## Ta$_{2}$N [P$\bar{3}$1m, No. 162], phosphorus interstitial, kick-out configuration with P on the N site, in equilibrium with 1 bar P2, provided no compound precipitates
r²SCAN+rVV10 on rescaled r²SCAN geometries results
remark: not checked against measurements; the lowest interstitial has a host atom off its site, which may take a high barrier to reach; in the undisturbed crystal it would dissolve less, bind to vacancies more strongly and perhaps move faster
common logarithm of the equilibrium P-to-host atom ratio in solid solution at 100 °C: -21.8
common logarithm of the equilibrium P-to-host atom ratio in solid solution at 400 °C: -14.4
common logarithm of the equilibrium P-to-host atom ratio in solid solution at 800 °C: -10.8

## TaC [Fm-3m], interstitial P, P takes a site of C and pushes that atom out, under 1 bar of P2, if no compound forms
DFT-r2SCAN results
remark: not checked against measurements; the small cell strains the interstitial, raising its energy
common logarithm of the equilibrium P-to-host atom ratio in solid solution at 100 °C: -88.2
common logarithm of the equilibrium P-to-host atom ratio in solid solution at 400 °C: -50.6
common logarithm of the equilibrium P-to-host atom ratio in solid solution at 800 °C: -33.2

## OsAl [Pm$\bar{3}$m, No. 221], phosphorus interstitial, p(PH$_{3}$) = p(H$_{2}$) = 1 bar, assuming no compound formation
r²SCAN+rVV10 on rescaled r²SCAN geometries results
remark: not checked against measurements
common logarithm of the equilibrium P-to-host atom ratio in solid solution at 100 °C: -47.1
common logarithm of the equilibrium P-to-host atom ratio in solid solution at 400 °C: -25.9
common logarithm of the equilibrium P-to-host atom ratio in solid solution at 800 °C: -16.0

## TiSi2 [Fddd], interstitial P, P takes a site of Si and pushes that atom out, under 1 bar of P2, if no compound forms
r²SCAN+rVV10 on rescaled r²SCAN geometries results
remark: not checked against measurements; the lowest interstitial has a host atom off its site, which may take a high barrier to reach; in the undisturbed crystal it would dissolve less, bind to vacancies more strongly and perhaps move faster
common logarithm of the equilibrium P-to-host atom ratio in solid solution at 100 °C: -16.4
common logarithm of the equilibrium P-to-host atom ratio in solid solution at 400 °C: -10.8
common logarithm of the equilibrium P-to-host atom ratio in solid solution at 800 °C: -8.2